Computed values

rhombohedral ordered Cs0.5Rb0.5I (R-3m) by r²SCAN+rVV10 => atomic volume 52.5 A^3/atom
Bi2TaO5F (Pca21) by r²SCAN => atomic volume 13.6 A^3/atom
triclinic AsCaHO4 (P1) by r²SCAN => net magnetization 0.00 μB per atom
rhombohedral P2Pb2Se6 (R-3) by HSE => calculated band gap 1.95 eV; vs observed: P2Pb2Se6 (monoclinic, P21/c): band gap 1.88 eV (indirect)
tetragonal ordered Na0.5Li2.5Sb (P-4m2) by HSE => calculated band gap 1.12 eV
rhombohedral LiP2Sn2 (R-3m) by r²SCAN+rVV10 => density 4.29 g/cm3, atomisation energy per atom 3.34 eV atom⁻¹, density of states at the Fermi level 0.198 per eV per atom
hexagonal MgP4Rh6 (P-6m2), wavelength: 633, thickness: 10 by r²SCAN, from the optical spectrum => intraband plasma frequency 2.69 eV
trigonal CO2Ti6 (P-31m) by linear response in PBEsol => total EPC strength 0.80